DFT results

r²SCAN gives Ni7Ge4 [Imm2] a width of the hyperbolic region of 0.00 eV.
r²SCAN gives Pt4SnSb3 [Pmm2, #25] a width of the hyperbolic region of 0.00 eV.